compound & functional & remark & result \\
\hline
PtSeS/MoSeTe heterobilayer & HSE06 with r2SCAN's spin-orbit shift & - & computed lower sheet's gap 1.592 eV; computed upper sheet's gap 2.111 eV \\
La$_x$Y$_{1-x}$ScO$_3$ (x = 0.5)–NaTaO$_3$ heterointerface (substrate: La$_{0.5}$Y$_{0.5}$ScO$_3$(001)) & a dielectric-dependent hybrid+SOC & this method failed a lab check: barrier for electrons & electron barrier from the first layer into the second -2.386 eV \\
Si$_{1-x}$Ge$_x$ (x = 0.78125)–Si heterointerface (substrate: Si$_{0.75}$Ge$_{0.25}$(001)) & HSE06+SOC & - & electron barrier from the first layer into the second -0.443 eV; hole barrier from the first layer into the second 0.694 eV; computed first layer's gap 0.710 eV; computed second layer's gap 0.961 eV \\
TaN deposited on AlGaSb$_2$ (110) & r2SCAN with HSE06 band edges & this method failed a lab check: a barrier's change between two contacts on one III–V crystal; this method failed a lab check: a barrier's change between two nitrides or other such compounds on Si or Ge & electron barrier 0.37 eV; hole barrier 0.48 eV \\
largely disordered ReTl electrode on amorphous ZrO$_2$, interfacial oxygen 4.5 nm⁻² & r2SCAN with HSE06 band edges & a learned potential made the glass; doubtful & hole barrier 3.278 eV \\
IrSn2 on SiGe(001) & r2SCAN with HSE06 band edges & this method failed its lab check & electron barrier 0.84 eV; hole barrier 0.19 eV \\
WRh$_3$ deposited on Si (100) & r2SCAN with HSE06 band edges & this method failed its lab check & electron barrier 0.61 eV; hole barrier 0.51 eV \\
Ta$_2$Ni deposited on c-BN (001) & r2SCAN & - & interface energy 3.69 J/m² \\
InP–InAs$_{1-x}$P$_x$ (x = 0.1875) heterointerface (substrate: InAs$_{0.4375}$P$_{0.5625}$(001)) & HSE06+SOC & - & electron barrier from the first layer into the second -0.379 eV; hole barrier from the first layer into the second -0.346 eV; computed first layer's gap 1.224 eV; computed second layer's gap 0.499 eV \\
PdSi on InP(001) & r2SCAN & - & interface energy 0.67 J/m² \\
Ni (001)–GeO$_2$ (110) (rutile structure) interface & r2SCAN+rVV10 & - & spacing 1.66 Å \\
cubic GaAs (110)/cubic GaP (110) heterojunction & r2SCAN+rVV10 with HSE06 band edges & this method missed its lab check & conduction offset (film less substrate) -0.30 eV \\
P-4m2 AlInAs2(100) [zincblende (110)] on I-42d CuGaSe2(101) & r2SCAN+rVV10 & - & work of separation 0.89 J/m²; shortest distance across 2.29 Å; interface dipole -0.02 eV \\
film of hexagonal NiAs (10$\bar{1}$0) on cubic PbS (110) & r2SCAN+rVV10 & this method failed a lab check: work of separation & work of separation 0.63 J/m² \\
cubic AlP (110)/cubic ZnSe (110) heterojunction & HSE06 & - & valence offset (film less substrate) -0.11 eV \\
P-421c Pd4Se(110) on Fm-3m PoO2(110) & r2SCAN+rVV10 with HSE06 band edges & this method failed a lab check: a barrier's change between two metals on one substrate & hole barrier 1.85 eV \\
trigonal Sb$_2$Te (0001) contact on rhombohedral MoS$_2$ (0001) & r2SCAN+rVV10 with HSE06 band edges & this method failed a lab check: a barrier's change between two metals on one substrate & electron barrier 0.30 eV; hole barrier 1.11 eV \\
Nb$_5$Te$_4$ deposited on β-Ga$_2$O$_3$ (001) & r2SCAN & - & interface energy -0.02 J/m² \\
crystalline V$_3$AlC$_4$ electrode on amorphous ZrO$_2$, interfacial oxygen 4.5 nm⁻² & r2SCAN with HSE06 band edges & a learned potential made the glass; doubtful & hole barrier 4.077 eV \\
film of B2 ThTe (111) on monoclinic SrAl$_4$O$_7$ (100) & r2SCAN+rVV10 & this method failed a lab check: work of separation & work of separation 1.79 J/m² \\
cubic CaSe (100)/tetragonal Si$_3$Ge (210) [diamond structure (310)] heterojunction & r2SCAN+rVV10 with HSE06 band edges & - & valence offset (film less substrate) -1.09 eV; conduction offset (film less substrate) 0.93 eV \\
orthorhombic FeP$_2$ (010)/cubic Ca$_3$SnO (110) heterojunction & r2SCAN+rVV10 with HSE06 band edges & - & valence offset (film less substrate) -1.46 eV; conduction offset (film less substrate) -0.09 eV \\
Ta (110)–AlF$_3$ (10$\bar{1}$0) (rhombohedral trifluoride type) interface & r2SCAN+rVV10 & this method failed a lab check: a work of adhesion's change between two substrates & work of separation 1.29 J/m²; work of adhesion (at most twice the metal's surface energy) 1.29 J/m²; contact angle 123 degrees \\
film of hexagonal BaAg$_5$ (10$\bar{1}$0) on cubic YSb (100) & r2SCAN+rVV10 & - & work of separation 1.09 J/m²; shortest distance across 2.64 Å; contact potential 0.06 eV \\